First-principles data

Mg2VNi3Bi3 (Cc) by r2SCAN -> effective electron mass at 8° to the [10−1] direction 2.4 mₑ, effective electron mass at 7° to the [101] direction 3.7 mₑ, b-axis electron effective mass 4.0 mₑ
Ag<sub>2</sub>BaS<sub>2</sub>Se<sub>2</sub>Si (C2) by HSE06 -> computed smallest valence-to-conduction band separation at the same k-point 1.83 eV, computed E<sub>g</sub>^SOC 1.53 eV
NaSr<sub>2</sub>OsO<sub>6</sub> (sodium strontium osmium oxide) (P2<sub>1</sub>/c) by r2SCAN -> K<sub>0</sub> 85 GPa
C<sub>2</sub>SSnZr<sub>4</sub> (P-6m2) by r2SCAN -> interband contribution to ε<sub>2</sub> at 0.5 eV 37, interband contribution to ε<sub>2</sub> at 0.75 eV 34, interband contribution to ε<sub>2</sub> at 1 eV 33, interband contribution to ε<sub>2</sub> at 1.25 eV 27, interband contribution to ε<sub>2</sub> at 1.5 eV 24, interband contribution to ε<sub>2</sub> at 2 eV 14